We ran r2SCAN+rVV10 on the reaction O-H* + Mo(cht)(CO)3 → O-Mo(CO)3(cht·H)* (Mo(cht)(CO)3 = tricarbonyl(cycloheptatriene)molybdenum) at a full inhibitor layer of butylphosphonic acid (bound by BuPO3H2 + OH* → PC4H10O3* + H2O; 3.4 per nm²) on amorphous SiO2 with 4.1 OH per nm² (1.45 nm² cell) (remark: not checked against measurements; an unconfirmed saddle; one patch of a glass that a learned potential made; the slab has a lower form) and found that its energy of the transition state with respect to the separated reactants is 2.10 eV, its barrier height measured from the adsorbed state is 2.86 eV and its shift of the transition-state energy by the inhibitor, inhibited less uninhibited surface, each at its best site is 2.05 eV. We ran r2SCAN+rVV10 on the reaction Mo(MeCp)(CO)2(NO) → Mo(MeCp)(CO)(NO)* + CO (Mo(MeCp)(CO)2(NO) = dicarbonyl(methylcyclopentadienyl)(nitrosyl)molybdenum) at a full inhibitor layer of acetic acid (bound by AcOH + NH2* → C2H3O2* + NH3; 4.3 per nm²) on a-Si3N4 slab terminated by NH2 (4.3 nm⁻²) and NH (4.3 nm⁻²) (supercell area of 1.16 nm²) (remark: not checked against measurements; an unconfirmed saddle; its edge-sharing tetrahedra may be unusually reactive; one patch of a glass that a learned potential made; the slab has a lower form) and found that its energy of the transition state with respect to the separated reactants is 1.73 eV, its barrier height measured from the adsorbed state is 2.61 eV and its shift of the transition-state energy by the inhibitor, inhibited less uninhibited surface, each at its best site is 1.33 eV. We ran optB88-vdW//r2SCAN+rVV10 on the reaction Ru(chd)(CO)3 → C9H7O3Ru* + H* (by C-H scission; Ru(chd)(CO)3 = tricarbonyl(1,3-cyclohexadiene)ruthenium) at a full inhibitor layer of acetylacetone (enol) (bound by Hacac → C5H7O2* + ½ H2; 2.5 per nm²), less one molecule per cell, on Ru(0001) (clean surface) (supercell area of 1.57 nm²) (remark: not checked against measurements) and found that its energy of the transition state with respect to the separated reactants is -1.34 eV, its barrier height measured from the adsorbed state is 1.14 eV, its shift of the transition-state energy by the inhibitor, inhibited less uninhibited surface, each at its best site is 0.80 eV and its reaction energy to the adsorbed products, relative to the separated reactants is -2.04 eV.